LDA run on BiLaO6Sn2 (R-3, rhombohedral) (remark: doubtful: it includes the strain energy of another functional's geometry) finished: formation energy per atom = -1.67 eV atom⁻¹